Computed values

Ta2NbAl9 [I4/mmm], Fe substituting for Al (site 4 of 4), 1 in 36 | r2SCAN+rVV10 | electronic density of states near the Fermi level (within about 0.4 eV) 0.210 states/eV per atom | spin polarisation of the electronic states near the Fermi level -12.81 % | total magnetization of the cell 4.097 μ_B | largest local magnetic moment (spin contribution) 3.186 μ_B
TiTa2Mo5 [I4/mmm], neutral titanium-on-tantalum antisite, cell size N_atoms = 32 | r2SCAN+SOC | electronic density of states near the Fermi level (within about 0.4 eV) 0.861 states/eV per atom
Fe4Pt3Ni9 [Cmmm], neutral iron vacancy (next to 8 Ni and 4 Pt), cell size N_atoms = 32 | r2SCAN | electronic density of states near the Fermi level (within about 0.4 eV) 0.552 states/eV per atom | spin polarisation of the electronic states near the Fermi level -52.23 % | total magnetization of the cell 38.45 μ_B | largest local magnetic moment (spin contribution) 3.364 μ_B
La3Co3Sb [P6_3/m], bismuth-for-antimony substitution, 1 of 4 replaced | r2SCAN (remark: doubtful: the cells may differ in a second way, such as a distortion that only some of them made, so their differences needn't come from the stated change) | electronic density of states near the Fermi level (within about 0.4 eV) 0.831 states/eV per atom | spin polarisation of the electronic states near the Fermi level -34.19 % | total magnetization of the cell 10.88 μ_B | largest local magnetic moment (spin contribution) 1.695 μ_B
Si8CGe7 [Cm], neutral oxygen interstitial, cell size N_atoms = 32 | GFN1-xTB (tight binding) | electronic density of states near the Fermi level (within about 0.4 eV) 0.111 states/eV per atom
TiSn3S4Se4 [Pm] | rVV10 | electronic density of states near the Fermi level (within about 0.4 eV) 0.306 states/eV per atom
In3Sn5 [Pmmm] | HSE06 | electronic density of states near the Fermi level (within about 0.4 eV) 0.453 states/eV per atom
Hf2Ir2CoNiAl2 [P-4m2], gold-for-iridium substitution (site 1 of 2), 1 of 8 replaced | r2SCAN (remark: doubtful) | electronic density of states near the Fermi level (within about 0.4 eV) 0.369 states/eV per atom | spin polarisation of the electronic states near the Fermi level 29.86 % | total magnetization of the cell 5.853 μ_B | largest local magnetic moment (spin contribution) 1.528 μ_B